Calculated properties

Formula	Space group	Case	Functional	Remark	Result
TiF4 adsorbed on bare Ru(0001)	-	coverage 0.99 per nm², intact	vdW-DF2	-	length of the shortest adsorbate-to-surface Ti-Ru bond 2.57 Å
F substituting for one Rh atom at a depth of 2.2 Å in Rh(111)	-	-	rev-vdW-DF2	this method missed its lab check on pure metals	substitution energy ΔE_sub (F source: HF gas minus 0.5 H2, Rh sink: solid Rh) 3.60 eV; ΔE_seg (this site minus the equivalent site at 4.3 Å depth) -0.25 eV
aqueous conversion of [Fe(NO2)(H2O)5]²⁺ (pentagonal bipyramidal, sextet, ligand bound by 2 O) to [Fe(NO2)(H2O)4]²⁺ (octahedral, sextet, ligand bound by 2 O)	-	balanced by liquid water; ligand, in any protonation state: nitrite	PBE0-D3(BJ)/SMD//B3LYP-D4 with no outer waters	not checked against measurements	change in standard Gibbs free energy at 25 °C 13.6 kJ mol⁻¹
zinc-blende BAs	-	point defect Cr_B	DD-RSH-CAM	this method missed its lab check	highest stable charge q 1 e; lowest stable defect charge state -1 e
(2×2) phase of fcc-site O on Ir(111) at 1/4 ML coverage	-	surface Ir atom (bonded to 9 Ir, and to Se of the adsorbate; 1.2 Å below the adsorbate-free surface's top heavy atom) beside intact adsorbed H2Se, 0.98 nm⁻² coverage	r2SCAN on r2SCAN+rVV10 geometries	-	net Bader charge of the iridium atom in the ground state -0.06 e; Ir Bader charge (core-hole state, incl. hole charge) -0.21 e
C2H2(ads) on Ni(111)	-	-	RPBE//rev-vdW-DF2	the same calculation in rev-vdW-DF2 missed its lab check	adsorbate binding energy (negative = attractive) -1.99 eV; energy of formation from CH4(g) and H2(g) 2.55 eV
interstitial O2 in a-Ga2O3	-	cavity-adjacent position occupied in the 0 charge state by spin-triplet O2, both O atoms uncoordinated by metal	r2SCAN	a learned potential made the glass; not checked against measurements, and a related check on crystals missed; one site in one model	(-2/0) defect level below the bottom of the conduction band 1.01 eV; (-1/0) defect level below the bottom of the conduction band 1.18 eV; (-2/-1) defect level below the bottom of the conduction band 0.84 eV
isolated neutral Tc–In atom pair	-	lowest-energy electronic solution found, classical scattering integral over the repulsive part of the pair potential, energy as E_CM	scalar-relativistic PBE0	not checked against measurements	momentum transfer cross-section σ_mt at a collision energy of 100 eV 5.22 Å²; momentum transfer cross-section σ_mt at a collision energy of 300 eV 3.29 Å²; momentum transfer cross-section σ_mt at a collision energy of 1000 eV 1.85 Å²; momentum transfer cross-section σ_mt at a collision energy of 3000 eV 1.02 Å²
perovskite SrHfO3 with 1 Ga for Hf and 1 interstitial H in 8 formula units	-	lowest arrangement found, stress-free, space group P1, pseudocubic axes a ≤ b ≤ c	PBEsol on r2SCAN+rVV10 geometries	not checked against measurements	mean Born dynamical charge of strontium in the a direction 2.53 e; bb component of the Born effective charge tensor averaged over Sr sites 2.52 e; site-averaged BEC of Sr along c 2.50 e; mean Born dynamical charge of hafnium in the a direction 5.64 e; bb component of the Born effective charge tensor averaged over Hf sites 5.65 e; site-averaged BEC of Hf along c 5.57 e
alpha-Al2O3	-	V_O–F_O pair, lowest-energy configuration for each charge state	HSE06	not checked against measurements	lowest principal value of the defect elastic dipole, q = -1, Fermi energy at the valence-band maximum (expansion positive) 5.8 eV; middle of the three eigenvalues of the elastic dipole P, charge state q = -1, Fermi level pinned at the VBM, P > 0 for expansion 11.0 eV; highest elastic dipole principal value for the defect with charge -1, Fermi level at the top of the valence band (expansion positive) 25.5 eV
TiC	Fm-3m, cubic	1/2[1-10](110) slip, biaxially compressed by 2% in the plane	PBEsol on r2SCAN geometries	not checked against measurements	unstable stacking fault energy γ_usf with relaxation only normal to the slip plane 2807 mJ/m²
amorphous SiO2 with 4.1 OH per nm²	-	bis(tert-butylimido)bis(dimethylamido)molybdenum adsorbed on a full inhibitor layer of acetic acid (bound by AcOH + OH* → C2H3O2* + H2O; 3.4 per nm²), less one molecule per cell,, 1.45 nm² cell	r2SCAN+rVV10	one patch of a glass that a learned potential made; the slab has a lower form	minimum H(molecule)–Si(surface) distance 3.05 Å; Mo height of the precursor above the pristine layer's top heavy atom 0.0 Å; net Bader charge of the adsorbed molecule 0.04 e
gas-phase reaction Mg(acac)2(SMe2) → Mg(acac)2 + Me2S	-	acac: acetylacetonato	ωB97M-V//PBE0-D3(BJ)	not checked against measurements	bond dissociation enthalpy, ΔH_298 35.6 kJ mol⁻¹; Gibbs free energy of reaction at 298 K and 1 bar -8 kJ mol⁻¹; Gibbs free energy of reaction at 500 K and 1 bar -40 kJ mol⁻¹; Gibbs free energy of reaction at 700 K and 1 bar -72 kJ mol⁻¹
tetragonal (P42/nmc) Hf0.5Zr0.5O2:Y with Y at a cation-site fraction of 6.25% and compensating V_O at an O-site fraction of 1.56%	-	-2% biaxial strain relative to the polar phase's (001) plane, lowest-energy orientation for this phase, one Hf15Zr15Y2O63 SQS cell	r2SCAN+rVV10	-	density 8.286 g/cm³; ω_eff of the polar phonons 235 cm^-1
zinc-blende SiGe	F-43m	Pd on Si's site, an ordered alloy, net spin 0 μB at charge 0 and 1 μB at charge -1	HSE06	the same atoms are lower as another defect; the spin is unsure; such values missed their lab check	PL FWHM (0 K, electron capture, initial charge 0) 0.07 eV
Ti(CH2)Cl3 adspecies on the Si termination of C54 TiSi2(111)	-	-	rev-vdW-DF2	-	d(Ti_ads–Si_surf), shortest 2.88 Å; minimum Ti-Ti bond length between adsorbate and surface 3.00 Å; d(C_ads–Si_surf), shortest 1.87 Å; d(C_ads–Ti_surf), shortest 2.31 Å; r(Ti–C) within the adsorbate 2.29 Å; d_max(C-H) within the adsorbate 1.11 Å
clean m-ZrO2(-111)	-	F atom (bonded to Zr of the surface) of reacted hexafluorobutadiene (split into C4F4 (on O and Zr) and 2 × F (on Zr)), 0.75 nm⁻² coverage	HSE06 ΔSCF on r2SCAN+rVV10 geometries	not checked against measurements; other products may be lower	F 1s XPS chemical shift with respect to the F atom of gas-phase C4F6 that is bound to C and lies 1.31 Å from its non-hydrogen neighbour -6.09 eV
the gas-phase dissociation Rh(NMe2) → Rh + NMe2	-	-	CCSD(T)//ωB97X-D3(BJ)	not checked against measurements; a ground state's spin is unsure; an atom's spin-orbit lowering may be too small	dissociation energy at 0 K 2.26 eV
solid Al(C19H36N3)Cl2 (C19H36N3 has SMILES CC(C)N(C(=NC1CCCCC1)[N-]C1CCCCC1)C(C)C)	-	molecular crystal, space group C2/c, 2 formula units per primitive cell	rev-vdW-DF2	this method missed its lab check on differences between like compounds; this functional's sublimation energies depend on the pseudopotentials	E_sub (no ZPE or thermal corrections) 158.6 kJ mol⁻¹; estimated sublimation enthalpy ΔH_sub at 298 K (static ΔE_sub − 2RT) 153.7 kJ mol⁻¹; negative of the intermolecular lattice energy 163.7 kJ mol⁻¹; molecular relaxation energy (gas-phase minimum minus isolated molecule at its crystal geometry) -5.1 kJ mol⁻¹
In substituting for one Si atom at a depth of 1.9 Å in Si-terminated PtSi(011)	-	b < a < c setting	rev-vdW-DF2	this method missed its lab check on pure metals	E_form(In_Si) with respect to InH3(g) − 3/2 H2(g) and solid Si -1.22 eV; ΔE_seg (this site minus the equivalent site at 5.1 Å depth) 0.23 eV
Cu2O(100) with 5.6 bridging OH per nm² (a model of copper's native oxide), carrying the product of O-H* + Ru(PhEt)(Et-chd) → O-Ru(PhEt)(Et-chd·H)*	-	reaction Ru(PhEt)(Et-chd·H)* + H2 → RuH(PhEt)* + Et-chd·H2, supercell area of 1.43 nm²	rev-vdW-DF2//r2SCAN+rVV10	not checked against measurements; a lower path may exist; a spin crossing wasn't calculated; an unconfirmed saddle; its electronic state is in doubt; the path was followed in a higher electronic state; the saddle may be that of another motion	activation barrier from the adsorbed state 0.96 eV; E_TS relative to the separated reactants 0.87 eV
GaAs (F-43m) with Si on 6.25% of the Ga sites (1.4×10²¹ cm⁻³)	-	periodic array of neutral dopants, at the undoped r2SCAN lattice, no spin-orbit coupling	HSE06 on r2SCAN geometries	not checked against measurements	position of the L conduction-band minimum relative to E_c before doping 0.414 eV; change in L-valley energy upon doping, measured from the conduction band edge 0.013 eV
a-In-Ga-O (cation ratio In:Ga = 1:5)	-	Ga atom (bonded to 4 O; 2.57 Å from the defect) at interstitial H (charge -1; as H on metal; nearest metals Ga at 1.6 Å, Ga at 2.6 Å, Ga at 3.1 Å, Ga at 3.2 Å and Ga at 3.3 Å)	r2SCAN	not checked against measurements; a learned potential made the glass; usually not the lowest form at this charge; without the cell's charged background, about 0.2 eV higher per unit of positive charge; with the core hole its sign may differ	ΔE_B(Ga 1s, initial state) with respect to the pristine-film Ga average -0.20 eV; initial-state Ga 1s core-level binding energy shift relative to the same atom in the defect-free structure -0.16 eV
bixbyite In2O3	-	point defect Fe_In, lowest-energy configuration for each charge state	HSE06	the supercell may bias an open shell's anisotropy; not checked against measurements	(dE_f/dε_∥)_min over orientations, (001) biaxial strain, tension positive, q = 0 72 meV/%; biaxial strain coefficient of the defect formation energy ((001) plane, tensile positive), highest value over all orientations, charge state 0 76 meV/%; lowest slope of formation energy vs. tensile strain among defect orientations, uniaxial stress along [110], charge 0 17 meV/%; strain derivative of the defect formation energy for uniaxial stress along [110] (tensile strain positive), charge state 0, maximum over defect orientations 31 meV/%
SiCl2F2 adsorbed on the (111) facet of CoSi2 with Si as the terminating layer	-	-	rev-vdW-DF2	-	r(F–Si) within the adsorbate 1.58 Å; r(Si–Cl) within the adsorbate 2.02 Å
w-AlN	-	V_N–O_N pair, charge -2, atom: Al with 2 N at 2.09 to 2.11 Å, 3 Al at 2.53 to 2.54 Å and 1 O at 2.59 Å, 1.3 Å from the defect	r2SCAN ΔSCF	such values missed their lab check, which had only other elements	Al 2p core-level shift (CLS) referenced to the ideal bulk crystal -2.62 eV; initial-state Al 2p binding-energy shift with respect to the pristine crystal -1.73 eV; final-state relaxation contribution to the Al 2p BE shift from the perfect-lattice value -0.89 eV
ZnGaInO4	P2/m, monoclinic	point defect Sb_Ga, cation-ordered structure, total magnetic moment 0 μB for q = +2 and 1 μB for q = +1	DD-r2SCAN	one charge is never the lowest (negative U)	mass-weighted displacement ΔQ between charge states +2 and +1 3.61 amu^½ Å; ΔR_max between charge states +2 and +1 0.22 Å
amorphous HfO2 with 6.7 OH/nm²	-	reaction RuCpEt(CO)2 → Ru(C5H5)(CO)2* + Et* (RuCpEt(CO)2 = dicarbonyl(cyclopentadienyl)(ethyl)ruthenium), in-plane cell area 1.19 nm², pressure of the gas 10 Pa	transition-state theory on rev-vdW-DF2//r2SCAN+rVV10	this method missed its lab check on sticking probabilities; a lower path may exist; a structure isn't fully relaxed; one patch of a glass that a learned potential made; the saddle may be that of another motion; with estimated vibrations	decadic logarithm of the rate coefficient in s⁻¹ for reaction out of the adsorbed state at 250 °C -10.4
Hf0.5Zr0.5O2 (orthorhombic, (100) orientation) on SiO2 (amorphous)	-	O atom (bonded to 1 Si at 1.60 Å and 1 Zr at 2.04 Å with an angle of 103°; 0.9 Å into the amorphous SiO2 from the interface) in a stack	HSE06	one small model of the interface; the alloy is an ordered stand-in	IAO partial charge on O in the ground state -0.87 e
HfF4(100) with one added HfF4 unit	-	reaction Hf* + 4 F* + 2 Sn(acac)2(g) → HfF2(acac)2(g) + 2 SnF(acac)(g) at the added Hf atom (originally bonded to 6 F), 1.52 nm² cell	rev-vdW-DF2//r2SCAN+rVV10	r2SCAN+rVV10 missed its lab check on which materials etch	overall reaction energy, normalized per atom removed 0.51 eV
perovskite-phase SrTiO3	-	(111) layer, +1% equibiaxial strain, P1 space group, pc axes a ≤ b ≤ c	PBEsol	the same calculation in r2SCAN+rVV10 missed its lab check; functionals disagree on how polar it is; the cell is polar, so this may be a frozen ferroelectric's response; r2SCAN+rVV10 missed a lab check of how strain shifts anatase's soft mode; omits the quantum motion that keeps real SrTiO3 non-polar	frequency of the a-polarised soft phonon 29 cm^-1; soft-mode frequency along the b axis 29 cm^-1; soft-mode frequency along the c axis 29 cm^-1; fraction of the a-axis ionic permittivity due to the soft mode 0.16; soft-mode fraction of the ionic dielectric tensor component ε_ion,bb 0.19; fractional soft-mode contribution to ε_ion along c 0.30
first intermediate species in the splitting of the Si–O linkage of Si(OSiH3)(OH)2–OSiH3 (a molecular cluster model of SiO2) by HF attack in water	-	3 further explicit waters, etchant at 1 mol/L, associative path; at this point: adduct	ωB97M-V/SMD//B3LYP-D4	-	Wiberg bond index of the Si–O bond to the leaving group 0.66; IAO net charge q(Si) of the central atom 1.91 e; IAO charge on the leaving O -1.01 e; WBI(Si–F, new bond) 0.48